| formula | space group | method | uniaxial share of the spin texture around the valence band maximum, calculated with HSE06 [%] | valence-band-edge spin splitting calculated with HSE06 [meV] | Rashba spin-orbit coupling parameter at the top of the valence band in HSE06 [eV Å] | HSE06 overall share of valence-band-edge spins along a single axis [%] | valley splitting at the valence band maximum (HSE06) [meV] |
|---|---|---|---|---|---|---|---|
| BiInTeSe2 | P6_3mc | HSE06 with spin-orbit coupling | 50 | 113 | 1.70 | 50 | 0.000 |